Calculated properties

Calculations on C₇H₆N₄S [P1̄] (at a pressure of 0.5 GPa) with PET-OMat-S+D3(BJ) (machine-learned potential) (remark: without LO-TO splitting) yield a highest optical phonon frequency at Γ of 3081 1/cm.
With MACE-MPA-0 (machine-learned potential), we obtain for Pb3ZnTaNbO9 [P3m1] (remark: without LO-TO splitting) a highest optical phonon frequency at Γ of 756 1/cm.
Calculations on Ti6RuRh [I4/mmm] with PET-OMat-S (machine-learned potential) (remark: without LO-TO splitting) yield a highest optical phonon frequency at Γ of 271 1/cm.
Calculations on GaCu₂CoSc₄ [R3̄m] with PET-OMat-S (machine-learned potential) (remark: without LO-TO splitting) yield a highest optical phonon frequency at Γ of 246 1/cm.
Calculations on HgPd₇ [Fm3̄m] with GFN1-xTB (tight binding) (remark: without LO-TO splitting) yield a highest optical phonon frequency at Γ of 201 1/cm.
Calculations on B2 W₀.₅Mo₀.₅ with EAM (force field) (remark: without LO-TO splitting) yield a highest optical phonon frequency at Γ of 196 1/cm.
With r2SCAN, we obtain for Ge₄Sn₂STe₅ [P3m1] (remark: without LO-TO splitting) a highest optical phonon frequency at Γ of 218 1/cm.
Calculations on MgCaRb₂Sb₂ [P4̄m2] with PET-OMat-S+D3(BJ) (machine-learned potential) (remark: without LO-TO splitting) yield a highest optical phonon frequency at Γ of 221 1/cm.
With PET-OMat-S (machine-learned potential), we obtain for VLiCs₂I₆ [P3̄m1] (remark: without LO-TO splitting) a highest optical phonon frequency at Γ of 241 1/cm.
With PBEsol, we obtain for ordered SrAuIn₀.₅Ga₂.₅ [C2] (remark: without LO-TO splitting) a highest optical phonon frequency at Γ of 208 1/cm.
With PET-MAD-S 1.6 (machine-learned potential), we obtain for Ga₄AsBi₃ [P4̄3m] (remark: without LO-TO splitting) a highest optical phonon frequency at Γ of 214 1/cm.
With PBEsol, we obtain for ordered MgP₀.₅As₁.₅ [Cmc2₁] (remark: without LO-TO splitting) a highest optical phonon frequency at Γ of 394 1/cm.
Calculations on InNi₄Au [Cmmm] with PET-OMat-S (machine-learned potential) (remark: without LO-TO splitting) yield a highest optical phonon frequency at Γ of 227 1/cm.
Calculations on TiNiSi2 [Pmmm] (on the lattice of TiPtSi2) with PET-OMat-S (machine-learned potential) (remark: doubtful: it relaxed to a cell whose proportions differ from the given one's by over 8%; without LO-TO splitting) yield a highest optical phonon frequency at Γ of 341 1/cm.
With PET-OMat-S (machine-learned potential), we obtain for UO3 [P6/mmm] (remark: without LO-TO splitting) a highest optical phonon frequency at Γ of 609 1/cm.
With SevenNet-0 (machine-learned potential), we obtain for Cs2BaCd2Se4 [C2/m] (remark: without LO-TO splitting) a highest optical phonon frequency at Γ of 172 1/cm.
With MACE-MPA-0+D3(BJ) (machine-learned potential), we obtain for ScLaH₂ClI₃ [P3m1] (remark: without LO-TO splitting) a highest optical phonon frequency at Γ of 1081 1/cm.
With MACE-MPA-0 (machine-learned potential), we obtain for Ti4ReCo [Cmmm] (remark: without LO-TO splitting) a highest optical phonon frequency at Γ of 270 1/cm.
With PET-MAD-S 1.6 (machine-learned potential), we obtain for PbMg₂F₆ [P3̄1m] (remark: without LO-TO splitting) a highest optical phonon frequency at Γ of 459 1/cm.
Calculations on GaIn₆N₆Sb [R3m] with PET-OMAD-S (machine-learned potential) (remark: without LO-TO splitting) yield a highest optical phonon frequency at Γ of 587 1/cm.
Calculations on Hf₂MgN [C2/m] with PET-OMat-S (machine-learned potential) (remark: without LO-TO splitting) yield a highest optical phonon frequency at Γ of 512 1/cm.
Calculations on Ca₂SbTaO₆ [R3̄] (at a pressure of 6 GPa) with r2SCAN (remark: without LO-TO splitting) yield a highest optical phonon frequency at Γ of 774 1/cm.
With PET-MAD-S 1.6 (machine-learned potential), we obtain for Al₁₀Cu₂Rh₃Pt [Amm2] (remark: without LO-TO splitting) a highest optical phonon frequency at Γ of 381 1/cm.
With r2SCAN, we obtain for Mg3PN3 [P63/mmc] (remark: without LO-TO splitting) a highest optical phonon frequency at Γ of 1016 1/cm.
Calculations on VRh6In [P4/mmm] with MACE-MPA-0 (machine-learned potential) (remark: without LO-TO splitting) yield a highest optical phonon frequency at Γ of 212 1/cm.
Calculations on GaAg₅As [P4/mmm] with PET-OMat-S (machine-learned potential) (remark: without LO-TO splitting) yield a highest optical phonon frequency at Γ of 160 1/cm.
Calculations on AlTaTi₂ [P4/mmm] with EAM (force field) (remark: doubtful: it relaxed to a cell whose proportions differ from the given one's by over 8%; without LO-TO splitting) yield a highest optical phonon frequency at Γ of 261 1/cm.
Calculations on CoPbBaGe₂ [I4mm] with PBEsol (remark: without LO-TO splitting) yield a highest optical phonon frequency at Γ of 221 1/cm.
Calculations on LaCoIr [Imma] (at 20 GPa) with MACE-MPA-0 (machine-learned potential) (remark: without LO-TO splitting) yield a highest optical phonon frequency at Γ of 253 1/cm.
With MACE-MPA-0 (machine-learned potential), we obtain for Ti₅C₄ [I4/m] (remark: without LO-TO splitting) a highest optical phonon frequency at Γ of 681 1/cm.
Calculations on Ir4Ni3Ag [P-4m2] with MACE-MPA-0 (machine-learned potential) (remark: without LO-TO splitting) yield a highest optical phonon frequency at Γ of 203 1/cm.
Calculations on ZrPb₂O₄ [I4/mmm] with SevenNet-l3i5 (machine-learned potential) (remark: without LO-TO splitting) yield a highest optical phonon frequency at Γ of 508 1/cm.